Relaxed structures from a DFT study of CHCHCCCH adsorbed on Co/Si-terminated CoSi2(110)

They can include metastable forms and reference structures, such as a clean host or a free molecule. Learned potentials proposed many of the starting structures, and made any amorphous part.

A slab (C5Co30H3Si60), relaxed in rev-vdW-DF2 with the first 54 atoms held:
98
Lattice="11.3475 0 0 -3.7825 10.6985 0 0 0 25" pbc="T T F"
Co 0 0 6
Si 6.935 0.446 6
Si 9.456 1.337 6
Co 5.043 1.783 6
Si 0.63 2.229 6
Si 3.152 3.12 6
Co -1.261 3.566 6
Si 5.674 4.012 6
Si 8.195 4.904 6
Co 3.783 5.349 6
Si -0.63 5.795 6
Si 1.891 6.687 6
Co -2.522 7.132 6
Si 4.413 7.578 6
Si 6.935 8.47 6
Co 2.522 8.915 6
Si -1.891 9.361 6
Si 0.63 10.253 6
Si 1.261 0.446 7.891
Co 8.195 0.892 7.891
Si 3.783 1.337 7.891
Si 6.304 2.229 7.891
Co 1.891 2.675 7.891
Si 8.826 3.12 7.891
Si 0 4.012 7.891
Co 6.935 4.458 7.891
Si 2.522 4.904 7.891
Si 5.043 5.795 7.891
Co 0.63 6.241 7.891
Si 7.565 6.687 7.891
Si -1.261 7.578 7.891
Co 5.674 8.024 7.891
Si 1.261 8.47 7.891
Si 3.782 9.361 7.891
Co -0.63 9.807 7.891
Si 6.304 10.253 7.891
Co 0 0 9.783
Si 6.935 0.446 9.783
Si 9.456 1.337 9.783
Co 5.043 1.783 9.783
Si 0.63 2.229 9.783
Si 3.152 3.12 9.783
Co -1.261 3.566 9.783
Si 5.674 4.012 9.783
Si 8.195 4.904 9.783
Co 3.783 5.349 9.783
Si -0.63 5.795 9.783
Si 1.891 6.687 9.783
Co -2.522 7.132 9.783
Si 4.413 7.578 9.783
Si 6.935 8.47 9.783
Co 2.522 8.915 9.783
Si -1.891 9.361 9.783
Si 0.63 10.253 9.783
Si 1.308 0.419 11.622
Co 6.921 4.461 11.608
Co 0.625 6.227 11.603
Co 5.681 8.003 11.629
Co -0.584 9.821 11.641
Si 6.312 10.203 11.638
Si 3.807 1.364 11.72
Si 6.297 2.249 11.69
Si 8.836 3.169 11.718
Si -0.055 4.023 11.735
Si 2.525 4.929 11.699
Si 5.017 5.795 11.694
Si 7.59 6.699 11.691
Si -1.261 7.591 11.673
Si 1.275 8.448 11.685
Si 3.795 9.327 11.658
Co 8.202 0.903 11.782
Co 1.843 2.68 11.758
Si 6.852 0.348 13.497
Si 9.608 1.316 13.46
Si 3.231 3.17 13.479
Si 8.036 5.007 13.544
Si -0.562 5.939 13.531
Si 4.439 7.618 13.524
Si 6.96 8.479 13.509
Co 2.518 8.869 13.531
Si -1.852 9.359 13.537
Co -3.719 10.677 13.454
Co 5.115 1.901 13.632
Si 0.624 2.19 13.639
Si 5.702 4.156 13.565
Co 3.772 5.394 13.587
Si 1.828 6.652 13.568
Co -2.493 7.146 13.574
Si 0.633 10.262 13.552
Co 9.966 3.785 13.702
C 9.118 2.294 15.049
C 6.617 1.546 15.073
C 0.065 3.243 15.089
C 7.824 2.037 15.334
H 0.753 3.95 15.562
C 10.128 3.115 15.667
H 5.962 1.171 15.873
H 9.859 3.687 16.561

A slab (C5Co30H3Si60), relaxed in rev-vdW-DF2 with the first 54 atoms held:
98
Lattice="11.3475 0 0 -3.7825 10.6985 0 0 0 25" pbc="T T F"
Co 0 0 6
Si 6.935 0.446 6
Si 9.456 1.337 6
Co 5.043 1.783 6
Si 0.63 2.229 6
Si 3.152 3.12 6
Co -1.261 3.566 6
Si 5.674 4.012 6
Si 8.195 4.904 6
Co 3.783 5.349 6
Si -0.63 5.795 6
Si 1.891 6.687 6
Co -2.522 7.132 6
Si 4.413 7.578 6
Si 6.935 8.47 6
Co 2.522 8.915 6
Si -1.891 9.361 6
Si 0.63 10.253 6
Si 1.261 0.446 7.891
Co 8.195 0.892 7.891
Si 3.783 1.337 7.891
Si 6.304 2.229 7.891
Co 1.891 2.675 7.891
Si 8.826 3.12 7.891
Si 0 4.012 7.891
Co 6.935 4.458 7.891
Si 2.522 4.904 7.891
Si 5.043 5.795 7.891
Co 0.63 6.241 7.891
Si 7.565 6.687 7.891
Si -1.261 7.578 7.891
Co 5.674 8.024 7.891
Si 1.261 8.47 7.891
Si 3.782 9.361 7.891
Co -0.63 9.807 7.891
Si 6.304 10.253 7.891
Co 0 0 9.783
Si 6.935 0.446 9.783
Si 9.456 1.337 9.783
Co 5.043 1.783 9.783
Si 0.63 2.229 9.783
Si 3.152 3.12 9.783
Co -1.261 3.566 9.783
Si 5.674 4.012 9.783
Si 8.195 4.904 9.783
Co 3.783 5.349 9.783
Si -0.63 5.795 9.783
Si 1.891 6.687 9.783
Co -2.522 7.132 9.783
Si 4.413 7.578 9.783
Si 6.935 8.47 9.783
Co 2.522 8.915 9.783
Si -1.891 9.361 9.783
Si 0.63 10.253 9.783
Si 0.049 4.018 11.638
Co 0.628 6.264 11.587
Co -0.609 9.793 11.629
Si 1.277 0.405 11.651
Co 8.245 0.955 11.74
Si 3.826 1.314 11.712
Si 6.289 2.236 11.681
Co 1.903 2.636 11.737
Si 8.896 3.177 11.722
Co 6.893 4.469 11.727
Si 2.501 4.903 11.671
Si 5.014 5.816 11.667
Si 7.564 6.694 11.678
Si -1.28 7.575 11.675
Co 5.66 8.026 11.654
Si 1.286 8.472 11.702
Si 3.781 9.365 11.67
Si 6.314 10.23 11.654
Si 6.952 0.342 13.443
Si 3.231 3.071 13.527
Si 5.541 4.026 13.549
Co 3.715 5.353 13.523
Si -0.557 5.926 13.528
Si 1.833 6.679 13.547
Si 4.366 7.552 13.495
Si 6.98 8.449 13.517
Si -1.902 9.342 13.513
Si 0.571 10.202 13.545
Co 7.564 10.663 13.499
Co 5.12 1.67 13.621
Co -1.054 3.737 13.577
Si 8.232 4.865 13.553
Co -2.508 7.104 13.558
Co 2.519 8.907 13.581
Si 9.509 1.309 13.651
Si 0.699 2.101 13.695
C 6.493 3.03 14.837
C 7.82 3.404 14.755
C 9.107 2.704 14.91
C 0.197 3.207 15.122
H 6.127 2.311 15.599
C -1.138 3.321 15.596
H 0.938 3.861 15.593
H -1.36 4.052 16.383

A slab (C5Co30H3Si60), relaxed in rev-vdW-DF2 with the first 54 atoms held:
98
Lattice="11.3475 0 0 -3.7825 10.6985 0 0 0 25" pbc="T T F"
Co 0 0 6
Si 6.935 0.446 6
Si 9.456 1.337 6
Co 5.043 1.783 6
Si 0.63 2.229 6
Si 3.152 3.12 6
Co -1.261 3.566 6
Si 5.674 4.012 6
Si 8.195 4.904 6
Co 3.783 5.349 6
Si -0.63 5.795 6
Si 1.891 6.687 6
Co -2.522 7.132 6
Si 4.413 7.578 6
Si 6.935 8.47 6
Co 2.522 8.915 6
Si -1.891 9.361 6
Si 0.63 10.253 6
Si 1.261 0.446 7.891
Co 8.195 0.892 7.891
Si 3.783 1.337 7.891
Si 6.304 2.229 7.891
Co 1.891 2.675 7.891
Si 8.826 3.12 7.891
Si 0 4.012 7.891
Co 6.935 4.458 7.891
Si 2.522 4.904 7.891
Si 5.043 5.795 7.891
Co 0.63 6.241 7.891
Si 7.565 6.687 7.891
Si -1.261 7.578 7.891
Co 5.674 8.024 7.891
Si 1.261 8.47 7.891
Si 3.782 9.361 7.891
Co -0.63 9.807 7.891
Si 6.304 10.253 7.891
Co 0 0 9.783
Si 6.935 0.446 9.783
Si 9.456 1.337 9.783
Co 5.043 1.783 9.783
Si 0.63 2.229 9.783
Si 3.152 3.12 9.783
Co -1.261 3.566 9.783
Si 5.674 4.012 9.783
Si 8.195 4.904 9.783
Co 3.783 5.349 9.783
Si -0.63 5.795 9.783
Si 1.891 6.687 9.783
Co -2.522 7.132 9.783
Si 4.413 7.578 9.783
Si 6.935 8.47 9.783
Co 2.522 8.915 9.783
Si -1.891 9.361 9.783
Si 0.63 10.253 9.783
Co 1.866 2.638 11.599
Si 7.565 6.762 11.645
Si -1.272 7.649 11.632
Co 5.624 7.98 11.597
Co -0.575 9.829 11.616
Si 1.284 0.396 11.66
Co 8.196 0.882 11.677
Si 3.793 1.371 11.693
Si 6.327 2.288 11.724
Si 8.842 3.103 11.68
Si -0.032 3.961 11.733
Co 7.047 4.516 11.707
Si 2.477 4.868 11.691
Si 5.026 5.739 11.711
Co 0.557 6.208 11.713
Si 1.263 8.444 11.663
Si 3.768 9.357 11.708
Si 6.295 10.186 11.676
Si 0.643 1.991 13.541
Co 4.94 2.011 13.545
Co -2.607 7.535 13.512
Si 4.353 7.49 13.538
Co 2.473 8.891 13.494
Co -3.632 10.354 13.519
Si 6.858 0.502 13.561
Si 9.577 1.014 13.615
Si 2.861 3.023 13.637
Co 10.075 3.248 13.611
Si 5.815 4.158 13.625
Co 3.745 5.172 13.564
Si 1.914 6.647 13.564
Si 0.678 10.396 13.594
Si -0.623 6.315 13.72
Si 6.612 8.358 13.654
Si -1.523 9.527 13.735
Si 7.895 5.398 13.791
C 9.096 4.41 14.909
C -0.882 4.852 14.851
C 8.213 0.743 14.963
C 8.838 3.061 15.131
C 8.117 2.05 15.638
H -0.135 4.506 15.575
H 4.473 10.557 15.615
H 7.476 2.191 16.518

A slab (C5Co30H3Si60), relaxed in rev-vdW-DF2 with the first 54 atoms held:
98
Lattice="11.3475 0 0 -3.7825 10.6985 0 0 0 25" pbc="T T F"
Co 0 0 6
Si 6.935 0.446 6
Si 9.456 1.337 6
Co 5.043 1.783 6
Si 0.63 2.229 6
Si 3.152 3.12 6
Co -1.261 3.566 6
Si 5.674 4.012 6
Si 8.195 4.904 6
Co 3.783 5.349 6
Si -0.63 5.795 6
Si 1.891 6.687 6
Co -2.522 7.132 6
Si 4.413 7.578 6
Si 6.935 8.47 6
Co 2.522 8.915 6
Si -1.891 9.361 6
Si 0.63 10.253 6
Si 1.261 0.446 7.891
Co 8.195 0.892 7.891
Si 3.783 1.337 7.891
Si 6.304 2.229 7.891
Co 1.891 2.675 7.891
Si 8.826 3.12 7.891
Si 0 4.012 7.891
Co 6.935 4.458 7.891
Si 2.522 4.904 7.891
Si 5.043 5.795 7.891
Co 0.63 6.241 7.891
Si 7.565 6.687 7.891
Si -1.261 7.578 7.891
Co 5.674 8.024 7.891
Si 1.261 8.47 7.891
Si 3.782 9.361 7.891
Co -0.63 9.807 7.891
Si 6.304 10.253 7.891
Co 0 0 9.783
Si 6.935 0.446 9.783
Si 9.456 1.337 9.783
Co 5.043 1.783 9.783
Si 0.63 2.229 9.783
Si 3.152 3.12 9.783
Co -1.261 3.566 9.783
Si 5.674 4.012 9.783
Si 8.195 4.904 9.783
Co 3.783 5.349 9.783
Si -0.63 5.795 9.783
Si 1.891 6.687 9.783
Co -2.522 7.132 9.783
Si 4.413 7.578 9.783
Si 6.935 8.47 9.783
Co 2.522 8.915 9.783
Si -1.891 9.361 9.783
Si 0.63 10.253 9.783
Co 1.889 2.662 11.61
Co 0.593 6.214 11.627
Si 1.216 8.415 11.602
Si 3.803 9.308 11.63
Si 1.23 0.466 11.703
Co 8.168 0.863 11.686
Si 3.815 1.384 11.738
Si 6.274 2.238 11.686
Si 8.886 3.12 11.732
Si -0.006 3.988 11.711
Co 7.003 4.447 11.691
Si 2.514 4.908 11.672
Si 5.04 5.791 11.66
Si 7.586 6.701 11.677
Si -1.274 7.598 11.692
Co 5.69 8.005 11.658
Si 6.296 10.241 11.661
Co -0.595 9.861 11.772
Si 6.819 0.295 13.39
Si 5.652 4.146 13.447
Co 2.434 8.838 13.424
Co 11.265 0.061 13.548
Si 3.015 3.163 13.524
Si 1.852 6.634 13.542
Si 4.328 7.549 13.465
Si 6.934 8.507 13.547
Si -2.013 9.368 13.486
Si 9.353 1.377 13.589
Si 0.658 2.295 13.586
Si 8.175 4.908 13.632
Co 3.761 5.335 13.562
Si -0.631 5.837 13.559
Co 8.806 7.131 13.553
Co 5.009 2.026 13.673
Co -1.186 3.62 13.7
Si 0.668 10.276 13.708
C 8.054 2.176 14.758
C 6.837 1.439 14.867
C 8.513 3.529 14.961
C 4.445 0.775 15.183
C 5.601 1.508 15.606
H 3.533 0.909 15.773
H 8.516 3.985 15.966
H 5.518 2.161 16.483

A slab (C5Co30H3Si60), relaxed in rev-vdW-DF2 with the first 54 atoms held:
98
Lattice="11.3475 0 0 -3.7825 10.6985 0 0 0 25" pbc="T T F"
Co 0 0 6
Si 6.935 0.446 6
Si 9.456 1.337 6
Co 5.043 1.783 6
Si 0.63 2.229 6
Si 3.152 3.12 6
Co -1.261 3.566 6
Si 5.674 4.012 6
Si 8.195 4.904 6
Co 3.783 5.349 6
Si -0.63 5.795 6
Si 1.891 6.687 6
Co -2.522 7.132 6
Si 4.413 7.578 6
Si 6.935 8.47 6
Co 2.522 8.915 6
Si -1.891 9.361 6
Si 0.63 10.253 6
Si 1.261 0.446 7.891
Co 8.195 0.892 7.891
Si 3.783 1.337 7.891
Si 6.304 2.229 7.891
Co 1.891 2.675 7.891
Si 8.826 3.12 7.891
Si 0 4.012 7.891
Co 6.935 4.458 7.891
Si 2.522 4.904 7.891
Si 5.043 5.795 7.891
Co 0.63 6.241 7.891
Si 7.565 6.687 7.891
Si -1.261 7.578 7.891
Co 5.674 8.024 7.891
Si 1.261 8.47 7.891
Si 3.782 9.361 7.891
Co -0.63 9.807 7.891
Si 6.304 10.253 7.891
Co 0 0 9.783
Si 6.935 0.446 9.783
Si 9.456 1.337 9.783
Co 5.043 1.783 9.783
Si 0.63 2.229 9.783
Si 3.152 3.12 9.783
Co -1.261 3.566 9.783
Si 5.674 4.012 9.783
Si 8.195 4.904 9.783
Co 3.783 5.349 9.783
Si -0.63 5.795 9.783
Si 1.891 6.687 9.783
Co -2.522 7.132 9.783
Si 4.413 7.578 9.783
Si 6.935 8.47 9.783
Co 2.522 8.915 9.783
Si -1.891 9.361 9.783
Si 0.63 10.253 9.783
Co 1.894 2.662 11.611
Co 6.926 4.439 11.606
Co 0.64 6.214 11.63
Si 1.261 8.431 11.636
Si 3.816 9.341 11.63
Si 1.249 0.45 11.697
Co 8.145 0.9 11.736
Si 3.809 1.372 11.734
Si 6.244 2.233 11.745
Si 8.832 3.144 11.695
Si -0.02 4.004 11.688
Si 2.548 4.912 11.687
Si 5.042 5.806 11.673
Si 7.579 6.663 11.682
Si -1.246 7.551 11.657
Co 5.717 8.038 11.656
Si 6.322 10.289 11.712
Co -0.631 9.818 11.751
Si 9.504 1.376 13.482
Si 0.662 2.369 13.545
Si 3.008 3.225 13.531
Si 5.737 4.143 13.527
Si -0.613 5.819 13.518
Si 1.921 6.703 13.5
Co 8.83 7.088 13.52
Si 4.406 7.577 13.51
Si 6.985 8.507 13.513
Co 2.554 8.914 13.46
Si 0.711 10.197 13.522
Co 0.036 0.127 13.623
Si 6.94 0.399 13.638
Co -1.267 3.596 13.584
Si 8.144 4.876 13.563
Co 3.808 5.359 13.576
Si -1.903 9.267 13.583
Co 4.946 1.982 13.751
C 4.01 0.528 15.088
C -2.112 10.365 15.092
C 6.388 1.46 15.168
C 2.683 0.455 15.623
C 5.101 1.234 15.566
H 7.087 2.123 15.684
H -2.961 10.186 15.772
H 2.502 1.001 16.558
